Q: What does r2SCAN+rVV10 give for Ag1 Al1 Se4 Si1 [#82]?
A: The net spin moment is 0.00 μ_B/atom.

Q: What does r²SCAN give for Ag3 As1 O4 [#218]?
A: The net spin moment is 0.00 μ_B/atom.

Q: What does HSE give for Nb2 O11 P2 Ra1 [#167]?
A: The net spin moment is 0.00 μ_B/atom.

Task: estimate the r²SCAN result for Ta2Mo2C3 [C2/m].
Answer: net spin moment 0.00 μ_B/atom